3C-silicon carbide (space group F4̄3m, no. 216), hydrogen interstitial defect complexed with a silicon monovacancy, 3C polytype, charge 0, spin 3/2, about C3v symmetry, nucleus: C with 3 Si at 1.85 Å, with the most spin, mean of 3 alike / r2SCAN on HSE06 geometries (remark: a state with opposed spins is lower; not HSE06's ground state; in a test radical the isotropic part was over 25% off the all-electron value) / carbon-13 contact hyperfine coupling: 50.9 MHz / anisotropic ¹³C HFC A_aniso (A∥ = A_iso + 2A_aniso): 21.7 MHz
diamond (carbon), vacancy complexed with substitutional arsenic, charge 0, spin 1/2, about C2h symmetry, nucleus: C with 3 C at 1.51 to 1.54 Å and 1 As at 2.01 Å, with the most spin, mean of 4 alike / r2SCAN on HSE06 geometries (remark: in a test radical the isotropic part was over 25% off the all-electron value) / carbon-13 contact hyperfine coupling: 59.6 MHz / anisotropic ¹³C HFC A_aniso (A∥ = A_iso + 2A_aniso): 18.0 MHz